Calculated properties

We ran PBEsol on Pt₂CuAl₄ [C2/m] and found that its electronic DOS in a window of about ±0.2 eV centered on the Fermi energy is 0.303 states/eV per atom, its Hill shear modulus is 48.22 GPa, its E_VRH is 129.8 GPa, its Hill-averaged Poisson ratio is 0.346, its vL (polycrystal) is 4.701 km s⁻¹ and its S-wave velocity of the polycrystalline material is 2.280 km s⁻¹.
When alpha-molybdenum diboride [P6/mmm] is calculated with v2-sregTM, the electronic DOS in a window of about ±0.2 eV centered on the Fermi energy is 0.497 states/eV per atom and the average Fermi velocity is 6.433 10⁵ m/s.
When LiMgLa₂Ru₂Si₄ [C222] is calculated with r2SCAN+rVV10, the electronic DOS in a window of about ±0.2 eV centered on the Fermi energy is 0.694 states/eV per atom.
When Zr₂RhNiCu₂In₂ [P4̄m2] is calculated with r2SCAN, the electronic DOS in a window of about ±0.2 eV centered on the Fermi energy is 0.602 states/eV per atom.
When Ni [Fm-3m] (+1.5% uniaxial strain along [111], other dimensions held) is calculated with OFR2, the electronic DOS in a window of about ±0.2 eV centered on the Fermi energy is 1.495 states/eV per atom, the average Fermi velocity is 3.006 10⁵ m/s, the spin polarisation of the electronic states near the Fermi level is -78.33 %, the largest on-site spin moment is 0.684 μ_B, the E_strained − E_unstrained is 2.872 meV atom⁻¹ and the applied uniaxial stress (σ > 0 for tension) is 5.998 GPa. In the lab, unstrained Ni (fcc, Fm-3m) shows an ordered moment of 0.6 μB (for Ni, 0 K, neutron diffraction).
When NbAlN [P4/nmm] is calculated with PBEsol, the electronic DOS in a window of about ±0.2 eV centered on the Fermi energy is 0.369 states/eV per atom.
We ran WC on NiCo₃Al₄ [P4/mmm] and found that its electronic DOS in a window of about ±0.2 eV centered on the Fermi energy is 0.586 states/eV per atom.
We ran PBEsol on Mn₃FePd₄ [P2/m] and found that its electronic DOS in a window of about ±0.2 eV centered on the Fermi energy is 0.698 states/eV per atom, its spin polarisation of the electronic states near the Fermi level is -55.41 % and its largest on-site spin moment is 3.811 μ_B.
When Ti2N2Se [P-3m1] is calculated with r2SCAN, the electronic DOS in a window of about ±0.2 eV centered on the Fermi energy is 0.126 states/eV per atom, the Hill shear modulus is 75.42 GPa, the E_VRH is 196.1 GPa, the C11 is 269.6 GPa, the C12 is 141.9 GPa and the C13 is 99.29 GPa.
We ran PBEsol on RhCu₃Al₃ [R3m] and found that its electronic DOS in a window of about ±0.2 eV centered on the Fermi energy is 0.395 states/eV per atom.
We ran WC on NbRhCu₄ [F4̄3m] and found that its electronic DOS in a window of about ±0.2 eV centered on the Fermi energy is 0.292 states/eV per atom.
We ran r2SCAN on NbW₅Mo [Fmm2] (-1% biaxial strain in the (010) plane) and found that its electronic DOS in a window of about ±0.2 eV centered on the Fermi energy is 0.391 states/eV per atom, its E_strained − E_unstrained is 5.265 meV atom⁻¹ and its direction-averaged in-plane stress σip (positive for tension) is -5.377 GPa.
We ran HSE06+D3(BJ) on Ti₃S₃Se₂Te [P3m1] and found that its electronic DOS in a window of about ±0.2 eV centered on the Fermi energy is 0.143 states/eV per atom.
We ran rVV10 on ordered InAs₀.₅P₀.₅ [P4/mmm] and found that its electronic DOS in a window of about ±0.2 eV centered on the Fermi energy is 0.638 states/eV per atom.
We ran r2SCAN on La₂Mo₂Al₂C [C2/m] and found that its electronic DOS in a window of about ±0.2 eV centered on the Fermi energy is 0.679 states/eV per atom.
When NaRhF6 [R-3] is calculated with WC, the electronic DOS in a window of about ±0.2 eV centered on the Fermi energy is 0.851 states/eV per atom, the spin polarisation of the electronic states near the Fermi level is -99.98 % and the largest on-site spin moment is 1.113 μ_B.
We ran r2SCAN on Au₄Ge [P4/nbm] and found that its electronic DOS in a window of about ±0.2 eV centered on the Fermi energy is 0.210 states/eV per atom.
We ran PBEsol on RhAuCu₄ [Pmmm] and found that its electronic DOS in a window of about ±0.2 eV centered on the Fermi energy is 0.737 states/eV per atom.
We ran LDA on VBiO3 [Pm-3m] (on the lattice of AlBiO3) and found that its electronic DOS in a window of about ±0.2 eV centered on the Fermi energy is 0.476 states/eV per atom and its largest on-site spin moment is 0.000 μ_B.
When diindium selenide [P3̄m1] is calculated with WC, the electronic DOS in a window of about ±0.2 eV centered on the Fermi energy is 0.303 states/eV per atom.
When hcp elemental ruthenium [P6₃/mmc] is calculated with r2SCAN+rVV10, the electronic DOS in a window of about ±0.2 eV centered on the Fermi energy is 0.776 states/eV per atom and the average Fermi velocity is 6.742 10⁵ m/s.
When Ni₂AgCuSn₄ [P3̄m1] is calculated with AM05, the electronic DOS in a window of about ±0.2 eV centered on the Fermi energy is 0.415 states/eV per atom.
We ran PBEsol on TiVGe₄ [F222] (+2.4% biaxial strain in the (001) plane) and found that its electronic DOS in a window of about ±0.2 eV centered on the Fermi energy is 0.477 states/eV per atom, its E_strained − E_unstrained is 12.20 meV atom⁻¹ and its direction-averaged in-plane stress σip (positive for tension) is 5.313 GPa.
We ran PBEsol on VW₈ [I4/mmm] and found that its electronic DOS in a window of about ±0.2 eV centered on the Fermi energy is 0.408 states/eV per atom.